Computed values

Formula  Space group  System  Theory  Remark  Result
rhombohedral AgAl6  R-3m, rhombohedral  -  TASK  -  density of states within about 0.2 eV of the Fermi level 0.293 states/eV per atom
cubic Sc6Sn2N(111) surface  Fm-3m, cubic  d_slab = 10.3 Å  HSE06 hybrid DFT  -  density of states within about 0.2 eV of the Fermi level 0.863 states/eV per atom
trigonal Au2Cu3InSn6(10-10) surface  P-3m1, trigonal  d_slab = 3.7 Å  DFT (PBEsol)  doubtful  density of states within about 0.2 eV of the Fermi level 0.426 states/eV per atom
orthorhombic MgGa(110) surface  Cmcm, orthorhombic  d_slab = 11.0 Å  optB86b-vdW  doubtful  density of states within about 0.2 eV of the Fermi level 0.288 states/eV per atom
tetragonal Ir5Co4  I4/mmm, tetragonal  -  SOGGA  not the ground state  density of states within about 0.2 eV of the Fermi level 1.408 states/eV per atom; spin polarisation near the Fermi level -3.13 %; largest spin moment on one atom 1.470 μB
rhombohedral Zr2GaC(11-20) surface  R-3m, rhombohedral  d_slab = 6.6 Å  DFT (PBEsol)  -  density of states within about 0.2 eV of the Fermi level 0.781 states/eV per atom
hcp calcium metal(0001) surface  -  d_slab = 12.8 Å  OFR2  doubtful  density of states within about 0.2 eV of the Fermi level 1.357 states/eV per atom
rhombohedral Hf2CSe  R3m, rhombohedral  -  vdW-DF3-opt2  -  density of states within about 0.2 eV of the Fermi level 0.126 states/eV per atom
MgZr3  R-3m  (10-10) surface, 9.1 Å film  DFT (PBEsol)  -  density of states within about 0.2 eV of the Fermi level 1.215 states/eV per atom
V2FeGa  Ama2  -  BEEF-vdW  -  density of states within about 0.2 eV of the Fermi level 0.645 states/eV per atom
rhombohedral Ba2IrNiZn6(11-20) surface  R-3m, rhombohedral  d_slab = 9.9 Å  DFT (PBEsol)  -  density of states within about 0.2 eV of the Fermi level 0.460 states/eV per atom
orthorhombic TiCo6Al5(010) surface  Cmmm, orthorhombic  d_slab = 12.0 Å  DFT (PBEsol)  -  density of states within about 0.2 eV of the Fermi level 0.538 states/eV per atom
BaCd  Pm-3m  (110) surface, 5.9 Å film  DFT-LDA  -  density of states within about 0.2 eV of the Fermi level 1.245 states/eV per atom
monoclinic Ag3Al(001) surface  C2/c, monoclinic  d_slab = 4.7 Å  mBEEF  -  density of states within about 0.2 eV of the Fermi level 0.417 states/eV per atom
tetragonal Ba5Sr4Mg(101) surface  P4/mmm, tetragonal  d_slab = 8.6 Å  DFT (PBEsol)  -  density of states within about 0.2 eV of the Fermi level 1.529 states/eV per atom
WO2  Fm-3m  (111) surface, 14.1 Å film  HSE06 hybrid DFT  -  density of states within about 0.2 eV of the Fermi level 0.983 states/eV per atom
tetragonal Cu3SbTe4(100) surface  I-42m, tetragonal  d_slab = 15.1 Å  r2SCAN meta-GGA  -  density of states within about 0.2 eV of the Fermi level 0.493 states/eV per atom
tetragonal Ti4NbRu5(110) surface  P4/mmm, tetragonal  d_slab = 8.7 Å  r2SCAN meta-GGA  -  density of states within about 0.2 eV of the Fermi level 0.655 states/eV per atom
tetragonal FeSn4(101) surface  P4/mcc, tetragonal  d_slab = 6.4 Å  DFT (PBEsol)  -  density of states within about 0.2 eV of the Fermi level 0.540 states/eV per atom; spin polarisation near the Fermi level 5.05 %; largest spin moment on one atom 1.882 μB
triclinic Sc5SeS5(010) surface  P-1, triclinic  d_slab = 10.9 Å  DFT (PBEsol)  -  density of states within about 0.2 eV of the Fermi level 0.496 states/eV per atom
orthorhombic Sc2Pd2Ga  Immm, orthorhombic  -  vdW-DF3-opt1  -  density of states within about 0.2 eV of the Fermi level 0.698 states/eV per atom
tetragonal Ti4VGa5(110) surface  P4/mmm, tetragonal  d_slab = 7.7 Å  r2SCAN+D3(BJ)-ATM  -  density of states within about 0.2 eV of the Fermi level 0.896 states/eV per atom
cubic Mg6Ga2N(111) surface  Fm-3m, cubic  d_slab = 14.9 Å  rev-vdW-DF2  -  density of states within about 0.2 eV of the Fermi level 0.415 states/eV per atom
Ni3GaTe2  P63/mmc  sheet, 1 layer  r2SCAN+rVV10  -  density of states within about 0.2 eV of the Fermi level 0.573 states/eV per atom